Simulation summary

We ran PBE on a neutral Al vacancy (site 2 of 3) in GaAlAs2 in P1 (24-atom cell) and found that its average outward relaxation of the first-neighbor shell around the defect is -0.112 Å and its largest displacement of a host atom is 0.189 Å.
We ran PBE on a neutral phosphorus antisite on the gallium site (site 4 of 5) in Ga$_5$InP$_6$ in P3m1, No. 156 (supercell of 36 atoms) and found that its average outward relaxation of the first-neighbor shell around the defect is 0.031 Å and its largest displacement of a host atom is 0.060 Å.
We ran PBEsol on a neutral vacant hafnium site in HfO$_8$Zr$_3$ in P$\bar{4}$m2, No. 115 (supercell of 48 atoms) and found that its average outward relaxation of the first-neighbor shell around the defect is 0.086 Å and its largest displacement of a host atom is 0.191 Å.
When a neutral Ta vacancy in TaW in Pm-3m (32-atom cell) is calculated with PBE, the average outward relaxation of the first-neighbor shell around the defect is -0.065 Å and the largest displacement of a host atom is 0.065 Å.
We ran r2SCAN on a neutral vacant germanium site (site 1 of 2) in C$_3$Ge$_2$Pb in P3m1, No. 156 (supercell of 24 atoms) and found that its average outward relaxation of the first-neighbor shell around the defect is 0.262 Å and its largest displacement of a host atom is 0.271 Å.
When a neutral selenium antisite on the sulfur site in Pt$_3$S$_2$Se$_4$ in C2/m, No. 12 (supercell of 27 atoms) is calculated with PBE+D3(BJ), the average outward relaxation of the first-neighbor shell around the defect is 0.030 Å and the largest displacement of a host atom is 0.037 Å.
When a neutral In-on-P antisite (site 2 of 4) in InGa4P4Sb in Cm (30-atom cell) is calculated with PBE, the average outward relaxation of the first-neighbor shell around the defect is 0.160 Å and the largest displacement of a host atom is 0.174 Å.
When a neutral niobium antisite on the carbon site (site 4 of 4) in C$_4$NbTa$_2$V in Pmm2, No. 25 (supercell of 32 atoms) is calculated with r2SCAN, the average outward relaxation of the first-neighbor shell around the defect is 0.221 Å and the largest displacement of a host atom is 0.682 Å.
We ran PBEsol on a neutral vacant oxygen site (next to 2 Ge and 1 Sn) in Ge$_2$O$_8$SiSn in Immm, No. 71 (supercell of 36 atoms) and found that its average outward relaxation of the first-neighbor shell around the defect is -0.180 Å and its largest displacement of a host atom is 0.714 Å.
We ran PBE on a neutral O vacancy in Ga2CO in P3m1 (36-atom cell) and found that its average outward relaxation of the first-neighbor shell around the defect is -0.088 Å and its largest displacement of a host atom is 0.121 Å.
When a neutral vacant germanium site in zinc metagermanate ilmenite (supercell of 40 atoms) is calculated with PBEsol, the average outward relaxation of the first-neighbor shell around the defect is 0.212 Å and the largest displacement of a host atom is 0.408 Å.
We ran PBEsol on a neutral vacant yttrium site in GeO$_7$SiY$_2$ in Cm, No. 8 (supercell of 33 atoms) and found that its average outward relaxation of the first-neighbor shell around the defect is 0.430 Å and its largest displacement of a host atom is 0.898 Å.
When a neutral In vacancy (next to 3 As and 1 P) in In3PAs2 in P3m1 (24-atom cell) is calculated with PBEsol, the average outward relaxation of the first-neighbor shell around the defect is -0.328 Å and the largest displacement of a host atom is 0.341 Å.
We ran PBEsol on a neutral tellurium antisite on the zinc site in Cd$_2$Te$_3$Zn in I$\bar{4}$m2, No. 119 (supercell of 30 atoms) and found that its average outward relaxation of the first-neighbor shell around the defect is 0.327 Å and its largest displacement of a host atom is 0.495 Å.
When a neutral iron antisite on the nickel site (next to 4 Ni, 4 Pd and 4 Pt) in FeNi$_4$Pd$_2$Pt in P4mm, No. 99 (supercell of 32 atoms) is calculated with r2SCAN, the average outward relaxation of the first-neighbor shell around the defect is 0.010 Å and the largest displacement of a host atom is 0.034 Å.
We ran LDA on a neutral N vacancy (next to 6 Zr) in HfZrN2 in P-3m1 (32-atom cell) and found that its average outward relaxation of the first-neighbor shell around the defect is 0.039 Å and its largest displacement of a host atom is 0.042 Å.
We ran PBEsol on a neutral vacant nickel site in D03 Fe$_3$Ni (supercell of 32 atoms) and found that its average outward relaxation of the first-neighbor shell around the defect is -0.104 Å and its largest displacement of a host atom is 0.104 Å.
We ran PBEsol on a neutral vacant zinc site (site 1 of 3) in zinc telluride in P6$_3$mc, No. 186 (supercell of 36 atoms) and found that its average outward relaxation of the first-neighbor shell around the defect is -0.201 Å and its largest displacement of a host atom is 0.223 Å.
When a neutral vacant nitrogen site (site 4 of 6) in Al$_2$InN$_6$Sc$_3$ in P3m1, No. 156 (supercell of 48 atoms) is calculated with PBEsol, the average outward relaxation of the first-neighbor shell around the defect is 0.020 Å and the largest displacement of a host atom is 0.073 Å.
When a neutral phosphorus antisite on the gallium site (next to 1 P and 3 Sb) in Ga$_2$PSb in R3m, No. 160 (supercell of 28 atoms) is calculated with PBE, the average outward relaxation of the first-neighbor shell around the defect is 0.014 Å and the largest displacement of a host atom is 0.226 Å.
We ran PBE on a neutral Ge vacancy (site 1 of 5) in SiGe in Cm (30-atom cell) and found that its average outward relaxation of the first-neighbor shell around the defect is -0.270 Å and its largest displacement of a host atom is 0.408 Å.
When a neutral tantalum antisite on the niobium site in C$_4$NbTaTi$_2$ in R3m, No. 160 (supercell of 32 atoms) is calculated with r2SCAN, the average outward relaxation of the first-neighbor shell around the defect is -0.010 Å and the largest displacement of a host atom is 0.010 Å.
We ran PBEsol on a neutral cobalt antisite on the aluminum site in cobalt aluminate spinel (supercell of 28 atoms) and found that its average outward relaxation of the first-neighbor shell around the defect is 0.016 Å and its largest displacement of a host atom is 0.018 Å.
We ran PBE on a neutral vacant aluminum site in beta1-AlCu$_3$ in Fm$\bar{3}$m, No. 225 (supercell of 32 atoms) and found that its average outward relaxation of the first-neighbor shell around the defect is -0.124 Å and its largest displacement of a host atom is 0.124 Å.